* Hf diffusion along the Σ5 (310)[001] symmetric tilt grain boundary in fcc Rh: DFT-PBEsol (remark: the same calculation in r2SCAN missed its lab check) segregation energy from the Rh lattice interior, most stable bulk site as reference (negative = stable segregation) -0.83 eV